We ran v2-sregTM on Sc$_2$Ge (100) (P4/nmm) (10.1 Å slab) and found that its electronic DOS in a window of about ±0.2 eV centered on the Fermi energy is 1.007 states/eV per atom.
When a neutral Ag antisite on the Te site (Ag$_\text{Te}$) in AgSc$_6$Te$_2$ (P-62m) (relative to the pure elements, supercell of 27 atoms) is calculated with PBEsol, the defect formation enthalpy ΔH$_f$ is 2.8 eV.
When CdAuKS$_2$ (P2/c) is calculated with SCAN+rVV10, the CBM effective mass is 0.42 m₀.
When a neutral B interstitial (B$_\text{i}$) in Cu$_2$Ni (P-3m1) (Cu-rich limit, 27-atom supercell) is calculated with HSE06 (remark: doubtful: it includes the strain energy of another functional's geometry), the defect formation enthalpy ΔH$_f$ is 0.5 eV.